With ωB97M-V//ωB97X-D3(BJ), we obtain for the gas-phase dissociation SiCl2(NCMe)⁺ → SiCl2⁺ + MeCN (NCMe: acetonitrile) (remark: not checked against measurements) a fragmentation energy at 0 K of 2.55 eV.

With PBE0-D3(BJ)//ωB97X-D3(BJ), we obtain for the gas-phase dissociative electron attachment e⁻ + MnCp(OH) → MnCp + OH⁻ (remark: not checked against measurements) a 0 K thermochemical threshold energy of 2.45 eV.

With HSE06+rVV10 on r2SCAN+rVV10 geometries, we obtain for lone Rh atom on a substrate-free pristine 1T-PtS2 single layer (remark: the same calculation in r2SCAN+rVV10 missed its lab check) a binding strength at the deepest site, measured from the isolated atom (positive if bound) of 2.28 eV.

With r2SCAN ΔSCF on r2SCAN+rVV10 geometries, we obtain for a C atom (bonded to 2 F, and to O of the surface) of intact adsorbed CF2 on hydroxylated α-Al2O3(0001) (15.3 bridging OH/nm²) (surface concentration Γ = 0.73 nm⁻²) (remark: not checked against measurements) a C 1s binding energy shift relative to C bonded to 2 F in gas-phase CF2 of -5.10 eV, a C 1s CLS in the initial-state approximation, relative to C bonded to 2 F in an isolated CF2 molecule of -2.45 eV and a C 1s final-state shift (screening part only) vs. C bonded to 2 F in CF2(g) of -2.65 eV.

With RPBE//r2SCAN+rVV10, we obtain for the reaction BH3(g) → BH2* + H* (dissociative adsorption; BH2 goes to the Ge atom and H to the Ga atom) at the two atoms of one dimer (bare Ge and bare Ga) on clean germanium (001) surface with a 2×1 reconstruction (lateral cell area of 2.56 nm²) (remark: r2SCAN+rVV10 missed its lab check on barriers) an activation barrier relative to the adsorbed state of 0.70 eV, an apparent barrier referenced to separated reactants of -0.30 eV and a reverse barrier of 0.15 eV.

With r2SCAN+rVV10, we obtain for one Kr atom in HfSiO4 glass (TS geometry, bottleneck site of one supercell, within a ring formed by 2 Hf, 5 Si and 7 O atoms, centred 2.26 Å from the closest atom of the undistorted network, shortest contact Kr···O = 2.74 Å) (remark: a learned potential made the glass) a rigid-host harmonic ω_max of the guest of 190 cm^-1 and a 2nd highest harmonic normal-mode frequency of the gas species with the glass network fixed of 150 cm^-1.

With r2SCAN+rVV10//rev-vdW-DF2, we obtain for CH3CH2CH3 adsorbed on N/Ti-terminated TiN(100) (remark: the same calculation in rev-vdW-DF2 missed its lab check) an E_ads (negative if bound) of -0.43 eV and a formation energy (reference species: CH4(g), H2(g)) of 1.08 eV.

With ωB97M-V/SMD//B3LYP-D4, we obtain for Ge–N bond scission in Ge(OH)3-NHGe(OH)3 (oxidized Ge nitride surface cluster) by aqueous H2O2 with retention of the O–O bond (extra explicit waters: 3, etchant: 1 M, mechanism: associative, path: alternative to the lowest found) (remark: this method missed its lab check) a Gibbs free energy barrier at 25 °C (largest rise from the reactants or any preceding minimum) of 59.5 kJ mol⁻¹.

With r²SCAN, we obtain for a Zn atom (bonded to 4 O; 2.54 Å from the defect) at an O vacancy holding two H (charge +2; as one H on metal and a hydroxyl; the missing O was bonded to 2 In and 2 Ga; nearest metals Ga at 1.8 Å, Ga at 2.2 Å, In at 2.4 Å, In at 2.5 Å and Zn at 3.5 Å) in amorphous indium gallium zinc oxide with an atomic ratio of In:Ga:Zn = 4:2:3 (remark: not checked against measurements; a learned potential made the glass; without the cell's charged background, about 0.2 eV higher per unit of positive charge; with the core hole its sign may differ) an initial-state Zn 1s binding energy relative to the average for zinc in the defect-free film of 0.47 eV and an initial-state zinc 1s core-electron binding energy minus that of the same atom without the defect of 0.52 eV.

With DLPNO-CCSD(T)/CBS//B3LYP-D4 plus ωB97M-V/SMD solvation with no outer waters, we obtain for the reaction [Zn(H2O)6]²⁺ + C4H2O4²⁻ ⇌ [Zn(C4H2O4)(H2O)5] + H2O in aqueous solution (ligand, in any protonation state: maleate) (remark: the same calculation in ωB97M-V/SMD missed its lab check; the method's mean absolute error on like measurements is 9.5 log units) a common logarithm of the equilibrium binding constant at 25 °C of 10.4.

Calculations on HCl adsorbed on the hydroxylated monoclinic HfO2 (001) surface (7.6 bridging OH/nm²) (associative (non-dissociative) adsorption at 0.95 nm⁻²) with rev-vdW-DF2//r2SCAN+rVV10 (remark: not checked against measurements; at best metastable, as a reacted form is lower in r2SCAN+rVV10) yield an adsorption energy E_ads (negative = exothermic) of -0.34 eV.

With ωB97M-V//ωB97X-D3(BJ), we obtain for the electron-induced loss of a singly charged hydrogen cation from gas-phase CF3OCH3 leaving neutral CF3OCH2 and 2 free electrons (parent molecule: methyl trifluoromethyl ether) a 0 K thermochemical threshold energy of 17.71 eV.

Calculations on gaseous MoO3 (p = 10 Pa, p(N2) = 100 Pa) with unimolecular rate theory on PBE0-D3(BJ) (remark: the same calculation in ωB97M-V missed its lab check on main-group rates) yield a common logarithm of the upper bound to the total one-step unimolecular thermal decomposition rate in s⁻¹ at 100 °C of -63.7, a common logarithm of the upper bound to the total one-step unimolecular thermal decomposition rate in s⁻¹ at 200 °C of -47.4, a common logarithm of the upper bound to the total one-step unimolecular thermal decomposition rate in s⁻¹ at 300 °C of -37.0 and a common logarithm of the upper bound to the total one-step unimolecular thermal decomposition rate in s⁻¹ at 400 °C of -29.6.

Calculations on substitutional Mo on the Si sublattice paired with a single Si vacancy in Mo5Si3 [I4/mcm] with r2SCAN + transition-state theory with r2SCAN vibrations (remark: this method missed its lab check on diffusion in compounds) yield a lg D of the migrating defect in the [001] direction (c axis), D in cm² s⁻¹, 300 °C of -34.3.

Calculations on N migration by the vacancy mechanism in 3C-SiC [F-43m] (path: the lowest for long-range travel, on C's site, paired with a vacancy of C, charge +1) with HSE (remark: a rival form or path lies close; not checked against measurements) yield an activation volume for migration (positive when the barrier increases with pressure) of 1.4 Å³, a minimum ∂Em/∂ε_biax over orientations, (001) plane, tensile strain positive of -217 meV/%, a maximum ∂Em/∂ε_biax over orientations, (001) plane, tensile strain positive of 326 meV/%, a smallest signed change in migration barrier per unit tensile strain over all orientations, uniaxial stress along [110] of -156 meV/% and a highest change in migration barrier per unit tensile strain over all orientations, uniaxial stress along [110] of 187 meV/%.

With RPBE//rev-vdW-DF2, we obtain for Cu3Au-type ZnPt3 (remark: not checked against measurements) a temperature-dependent free energy of formation evaluated at 200 °C in the harmonic approximation of -0.313 eV/atom, a temperature-dependent free energy of formation evaluated at 300 °C in the harmonic approximation of -0.312 eV/atom and a temperature-dependent free energy of formation evaluated at 400 °C in the harmonic approximation of -0.311 eV/atom.